Computed values

formula  case  method  remark  outward kinetic energy of the emitted bromine atom far from the surface, estimated for a recoil of 2.922 eV [eV]  outward kinetic energy of the emitted bromine atom far from the surface, estimated for a recoil of 3.59 eV [eV]
initially clean Cu(111) with 9.1 Br atoms added per nm²  recoil ejection of Br from the surface, 0.66 nm² slab at 0 K, outermost Br launched along the outward normal, 1 bond to substrate Cu  r2SCAN molecular dynamics  not checked against measurements  0.05  0.90